First-principles data

Within r2SCAN+rVV10, hexagonal rubidium antimonide [P6<sub>3</sub>/mmc] is found to have a heat of formation of -0.5 eV atom⁻¹.
Within r2SCAN+rVV10, 6H-lead(II) iodide is found to have a static relative permittivity of 16. When PbI2 (P-3m1) is measured, the static permittivity is 20.8.
Li<sub>2</sub>Sn [I4/mmm] was studied in r2SCAN, where its computed E<sub>gap</sub> equals 0.0 eV.
LuBiTe3 [R3m] was studied in r2SCAN+D4, where its r2SCAN BTE phonon thermal conductivity κ<sub>ph</sub> in the direction of poorest heat conduction at room temperature equals 0.77 W m-1 K-1, its average frequency-normalised phonon linewidth at room temperature (Boltzmann transport, r2SCAN) equals 1.6 %, its lattice thermal conductivity anisotropy κ<sub>max</sub>/κ<sub>min</sub> at room temperature (dispersion-corrected r2SCAN) equals 3.6, its κ-weighted median phonon MFP (r2SCAN, BTE, 300 K) equals 46.7 nm, its isotopically pure average lattice thermal conductivity at room temperature (r2SCAN, BTE) equals 2.12 W m-1 K-1 and its largest principal value of the lattice thermal conductivity tensor at room temperature from r²SCAN with van der Waals interactions equals 2.8 W m-1 K-1.
K3Ag3As2 [R-3m] (temperature: 600, bands: hse06, doping: 20) was studied in Boltzmann transport at a constant relaxation time (r2SCAN's bands fitted to HSE06's, with spin-orbit coupling), where its Seebeck coefficient at 600 K and an electron concentration of 10²⁰ cm⁻³ in the constant relaxation time approximation equals -161 μV/K, its inertial (conductivity) effective mass at 600 K with 10²⁰ electrons/cm³ equals 0.36 mₑ, its n-type N<sub>v</sub>*K* at 600 K and a carrier density of 10²⁰ cm⁻³ equals 2.9, its n-type PF_max (600 K, τ = 10 fs) equals 31.3 μW/(cm K²), its n-type PF_max (best axis, 600 K, τ = 10 fs) equals 39.1 μW/(cm K²) and its n-type power factor anisotropy at 600 K (best-axis peak over worst-axis value at the same doping) equals 2.4.
Within a learned potential, on a structure that the potential relaxed and DFT didn't, Na<sub>2</sub>PdAu [I4/mmm] is found to have a V<sub>MLIP</sub> (MLIP-relaxed geometry, not DFT-relaxed) of 17.93 Å³/atom, an energy of formation ΔE<sub>f</sub> from a machine-learned interatomic potential at the geometry optimized with that potential rather than DFT of -0.118 eV atom⁻¹ and a ML-potential decomposition energy (negative if stable, structure relaxed by the potential and not by DFT) of 64 meV per atom.
Within HSE06, NbS<sub>2</sub>ICl [Cm] is found to have a computed E<sub>gap</sub> of 2.2 eV.
Within r2SCAN, Rb<sub>2</sub>ZrS<sub>2</sub>Cl<sub>2</sub> [I4/mmm] is found to have a volume of 30 Å³/atom.
ZnCN<sub>2</sub> (zinc cyanamide) [Cmc2<sub>1</sub>] was studied in r2SCAN, where its density equals 3.34 g/cm^3 and its energy above the lowest-energy combination of other phases equals 14 meV per atom.
Within r2SCAN+rVV10, HfSnS3 [Pnma] is found to have an electron effective mass of 0.70 mₑ.
Within r2SCAN, Nb<sub>2</sub>CuC MAX phase is found to have a degree of current spin polarization (negative when minority-spin dominated) of 0.0 %, a lowest intraband plasma frequency over all polarization directions of 3.85 eV, a ħω_p (largest principal component) of 5.11 eV, a ρλ figure of merit of 11.1 10⁻¹⁶ Ω m², a ρ<sub>0λ</sub> along the optimal transport axis of 8.9 10⁻¹⁶ Ω m² and a (ρλ)_max (worst axis) of 12.6 10⁻¹⁶ Ω m².
InNbO<sub>3</sub> [R3m] was studied in r2SCAN, where its net spin moment equals 0.0 μB/atom.
ordered W<sub>0.5</sub>Mo<sub>0.5</sub>Se<sub>2</sub> [Pmma] was studied in r2SCAN, where its m*<sub>DOS</sub>,e equals 1.41 mₑ, its electron effective mass in the lightest direction equals 0.66 mₑ, its electron effective mass in the heaviest direction equals 0.84 mₑ, its splitting between the lowest and next conduction bands at the conduction band minimum equals 0.15 eV, its hole density-of-states effective mass equals 1.00 mₑ and its minimum eigenvalue of the hole effective-mass tensor equals 1.00 mₑ.
Within r2SCAN, LiYCu2As2 [P-3m1] is found to have a shear modulus of 51 GPa and an elastic modulus of 127 GPa.
NaGeP [R3m] was studied in r2SCAN, where its hole effective mass in the heaviest direction equals 2.70 mₑ, its separation ΔE between the top valence band and the next lower band at the hole band edge equals 1.70 eV and its complexity factor N<sub>v</sub>*K* for holes equals 21.1.
PbPd(CO<sub>3</sub>)<sub>2</sub> [P-1] was studied in r2SCAN, where its density equals 5.20 g/cm^3, its energy above the lowest-energy combination of other phases equals 59 meV per atom and its cohesive energy E<sub>c</sub> equals 5.13 eV atom⁻¹.